[r²SCAN] Sn2Pb3S2Se3 in R3m (remark: doubtful): nearest-neighbor distance averaged over all atoms = 2.987 Å